Computed values

bare Mo(110) as against amorphous HfO₂ with 6.7 × 10¹⁴ OH/cm², initial uptake of trimethylgallium with no inhibitor, under 10 Pa of precursor by transition-state theory on optB88-vdW//r2SCAN+rVV10 (no better than guessing on published processes) (remark: r2SCAN+rVV10 missed its lab check on sticking probabilities; first steps on ideal surfaces, not a film's selectivity; one patch of a glass that a learned potential made; this approach missed its lab check on selectivity; uptake on Mo(110) may be too high) -> log10 of the uptake rate ratio of Mo(110) to HfO₂ at 150 °C 0.2, log10 of the uptake rate ratio of Mo(110) to HfO₂ at 250 °C 1.0, log10 of the uptake rate ratio of Mo(110) to HfO₂ at 350 °C 1.8